First-principles data

inverse spinel magnesium indium oxide [P4_122], free carriers (electrons) | r2SCAN + spin-orbit coupling | absolute Seebeck coefficient S(T = 900 K) at doping level N = 1e+18 cm⁻³: -461 μV/K | absolute Seebeck coefficient S(T = 900 K) at doping level N = 1e+19 cm⁻³: -267 μV/K | absolute Seebeck coefficient S(T = 900 K) at doping level N = 1e+20 cm⁻³: -105 μV/K
Ca1 Sc2 Te4 [P2/m], free carriers (electrons) | r2SCAN + spin-orbit coupling (remark: The undoped crystal's own electrons and holes change the coefficient by 10 μV/K or more up to 10¹⁸ per cm³ at 300 K, up to 10¹⁹ at 600 K and up to 10²⁰ at 900 K, and the second set's often at heavier doping and lower temperature too. Those values hang on the gap, and on giving electrons and holes the same relaxation time. r2SCAN usually makes a gap too narrow. HSE06 gives these bands a gap of 0.54 eV) | absolute Seebeck coefficient S(T = 900 K) at doping level N = 1e+18 cm⁻³: -3 μV/K | absolute Seebeck coefficient S(T = 900 K) at doping level N = 1e+19 cm⁻³: -72 μV/K | absolute Seebeck coefficient S(T = 900 K) at doping level N = 1e+20 cm⁻³: -233 μV/K | absolute Seebeck coefficient S(T = 900 K) at doping level N = 1e+21 cm⁻³: -106 μV/K
sodalite-type tetracalcium trialuminate, free carriers (electrons) | HSE06 + spin-orbit coupling | absolute Seebeck coefficient S(T = 900 K) at doping level N = 1e+18 cm⁻³: -541 μV/K | absolute Seebeck coefficient S(T = 900 K) at doping level N = 1e+19 cm⁻³: -344 μV/K | absolute Seebeck coefficient S(T = 900 K) at doping level N = 1e+20 cm⁻³: -161 μV/K
HgAu2F8 [P4/mcc], holes | HSE06 + spin-orbit coupling | absolute Seebeck coefficient S(T = 900 K) at doping level N = 1e+18 cm⁻³: 844 μV/K | absolute Seebeck coefficient S(T = 900 K) at doping level N = 1e+19 cm⁻³: 646 μV/K | absolute Seebeck coefficient S(T = 900 K) at doping level N = 1e+20 cm⁻³: 448 μV/K | absolute Seebeck coefficient S(T = 900 K) at doping level N = 1e+21 cm⁻³: 252 μV/K
Cu3 K3 P2 [R-3m], free carriers (electrons) | r2SCAN + spin-orbit coupling | absolute Seebeck coefficient S(T = 900 K) at doping level N = 1e+18 cm⁻³: -680 μV/K | absolute Seebeck coefficient S(T = 900 K) at doping level N = 1e+19 cm⁻³: -483 μV/K | absolute Seebeck coefficient S(T = 900 K) at doping level N = 1e+20 cm⁻³: -289 μV/K | absolute Seebeck coefficient S(T = 900 K) at doping level N = 1e+21 cm⁻³: -122 μV/K
Ag1 Cd1 Cu1 Si1 Te4 [I-4], positive charge carriers (holes) | HSE06 + spin-orbit coupling | absolute Seebeck coefficient S(T = 900 K) at doping level N = 1e+18 cm⁻³: 588 μV/K | absolute Seebeck coefficient S(T = 900 K) at doping level N = 1e+19 cm⁻³: 410 μV/K | absolute Seebeck coefficient S(T = 900 K) at doping level N = 1e+20 cm⁻³: 224 μV/K | absolute Seebeck coefficient S(T = 900 K) at doping level N = 1e+21 cm⁻³: 98 μV/K
DyAlO3 [Pnma], electrons | r2SCAN + spin-orbit coupling | absolute Seebeck coefficient S(T = 900 K) at doping level N = 1e+18 cm⁻³: -744 μV/K | absolute Seebeck coefficient S(T = 900 K) at doping level N = 1e+19 cm⁻³: -546 μV/K | absolute Seebeck coefficient S(T = 900 K) at doping level N = 1e+20 cm⁻³: -349 μV/K | absolute Seebeck coefficient S(T = 900 K) at doping level N = 1e+21 cm⁻³: -167 μV/K
LaBiO4 [I41/a], holes | HSE06 + spin-orbit coupling | absolute Seebeck coefficient S(T = 900 K) at doping level N = 1e+18 cm⁻³: 867 μV/K | absolute Seebeck coefficient S(T = 900 K) at doping level N = 1e+19 cm⁻³: 669 μV/K | absolute Seebeck coefficient S(T = 900 K) at doping level N = 1e+20 cm⁻³: 470 μV/K | absolute Seebeck coefficient S(T = 900 K) at doping level N = 1e+21 cm⁻³: 272 μV/K
Bi1 Cu1 Se2 [Pnma], positive charge carriers (holes) | r2SCAN + spin-orbit coupling (remark: The undoped crystal's own electrons and holes change the coefficient by 10 μV/K or more up to 10¹⁹ per cm³ at 600 K and up to 10²⁰ at 900 K, and the second set's often at heavier doping and lower temperature too. Those values, of which some even have their sign reversed, hang on the gap, and on giving electrons and holes the same relaxation time. r2SCAN usually makes a gap too narrow. HSE06 gives these bands a gap of 0.75 eV) | absolute Seebeck coefficient S(T = 900 K) at doping level N = 1e+18 cm⁻³: -134 μV/K | absolute Seebeck coefficient S(T = 900 K) at doping level N = 1e+19 cm⁻³: -100 μV/K | absolute Seebeck coefficient S(T = 900 K) at doping level N = 1e+20 cm⁻³: 172 μV/K | absolute Seebeck coefficient S(T = 900 K) at doping level N = 1e+21 cm⁻³: 171 μV/K
Ca2AlSbO6 [P21/c], holes | r2SCAN + spin-orbit coupling | absolute Seebeck coefficient S(T = 900 K) at doping level N = 1e+18 cm⁻³: 843 μV/K | absolute Seebeck coefficient S(T = 900 K) at doping level N = 1e+19 cm⁻³: 645 μV/K | absolute Seebeck coefficient S(T = 900 K) at doping level N = 1e+20 cm⁻³: 447 μV/K | absolute Seebeck coefficient S(T = 900 K) at doping level N = 1e+21 cm⁻³: 252 μV/K
Ba1 F5 Sc1 [C2/c], positive charge carriers (holes) | r2SCAN + spin-orbit coupling (remark: The holes are so heavy that they may hop rather than move in bands, which the calculation assumes) | absolute Seebeck coefficient S(T = 900 K) at doping level N = 1e+18 cm⁻³: 930 μV/K | absolute Seebeck coefficient S(T = 900 K) at doping level N = 1e+19 cm⁻³: 732 μV/K | absolute Seebeck coefficient S(T = 900 K) at doping level N = 1e+20 cm⁻³: 534 μV/K | absolute Seebeck coefficient S(T = 900 K) at doping level N = 1e+21 cm⁻³: 336 μV/K
Ge1 Sb2 Se4 [R-3m], free carriers (electrons) | r2SCAN + spin-orbit coupling (remark: The undoped crystal's own electrons and holes change the coefficient by 10 μV/K or more up to 10¹⁹ per cm³ at 600 K and up to 10¹⁹ at 900 K, and the second set's often at heavier doping and lower temperature too. Those values, of which some even have their sign reversed, hang on the gap, and on giving electrons and holes the same relaxation time. r2SCAN usually makes a gap too narrow. HSE06 gives these bands a gap of 0.30 eV) | absolute Seebeck coefficient S(T = 900 K) at doping level N = 1e+18 cm⁻³: 12 μV/K | absolute Seebeck coefficient S(T = 900 K) at doping level N = 1e+19 cm⁻³: -138 μV/K | absolute Seebeck coefficient S(T = 900 K) at doping level N = 1e+20 cm⁻³: -189 μV/K | absolute Seebeck coefficient S(T = 900 K) at doping level N = 1e+21 cm⁻³: -111 μV/K
As1 Cu1 S2 [Pnma], positive charge carriers (holes) | r2SCAN + spin-orbit coupling (remark: The undoped crystal's own electrons and holes change the coefficient by 10 μV/K or more up to 10¹⁹ per cm³ at 600 K and up to 10²⁰ at 900 K, and the second set's often at heavier doping and lower temperature too. Those values, of which some even have their sign reversed, hang on the gap, and on giving electrons and holes the same relaxation time. r2SCAN usually makes a gap too narrow. HSE06 gives these bands a gap of 1.15 eV) | absolute Seebeck coefficient S(T = 900 K) at doping level N = 1e+18 cm⁻³: -206 μV/K | absolute Seebeck coefficient S(T = 900 K) at doping level N = 1e+19 cm⁻³: -131 μV/K | absolute Seebeck coefficient S(T = 900 K) at doping level N = 1e+20 cm⁻³: 259 μV/K | absolute Seebeck coefficient S(T = 900 K) at doping level N = 1e+21 cm⁻³: 178 μV/K
Ca2 Mg1 O3 [P-3m1], free carriers (electrons) | HSE06 + spin-orbit coupling | absolute Seebeck coefficient S(T = 900 K) at doping level N = 1e+18 cm⁻³: -698 μV/K | absolute Seebeck coefficient S(T = 900 K) at doping level N = 1e+19 cm⁻³: -500 μV/K | absolute Seebeck coefficient S(T = 900 K) at doping level N = 1e+20 cm⁻³: -304 μV/K | absolute Seebeck coefficient S(T = 900 K) at doping level N = 1e+21 cm⁻³: -131 μV/K
ZnAlON [Pmc21], holes | r2SCAN + spin-orbit coupling | absolute Seebeck coefficient S(T = 900 K) at doping level N = 1e+18 cm⁻³: 748 μV/K | absolute Seebeck coefficient S(T = 900 K) at doping level N = 1e+19 cm⁻³: 550 μV/K | absolute Seebeck coefficient S(T = 900 K) at doping level N = 1e+20 cm⁻³: 353 μV/K | absolute Seebeck coefficient S(T = 900 K) at doping level N = 1e+21 cm⁻³: 166 μV/K
Pt2 Se3 Tl1 [P-3m1], positive charge carriers (holes) | r2SCAN + spin-orbit coupling (remark: The undoped crystal's own electrons and holes change the coefficient by 10 μV/K or more up to 10¹⁸ per cm³ at 600 K and up to 10¹⁹ at 900 K, and the second set's often at heavier doping and lower temperature too. Those values hang on the gap, and on giving electrons and holes the same relaxation time. r2SCAN usually makes a gap too narrow. HSE06 gives these bands a gap of 0.92 eV) | absolute Seebeck coefficient S(T = 900 K) at doping level N = 1e+18 cm⁻³: 86 μV/K | absolute Seebeck coefficient S(T = 900 K) at doping level N = 1e+19 cm⁻³: 368 μV/K | absolute Seebeck coefficient S(T = 900 K) at doping level N = 1e+20 cm⁻³: 287 μV/K | absolute Seebeck coefficient S(T = 900 K) at doping level N = 1e+21 cm⁻³: 111 μV/K